First-principles data

Q: What does PET-OMat-S (machine-learned potential) give for Pb4MgS4Se (Cm, No. 8)?
A: The bulk modulus is 48 GPa.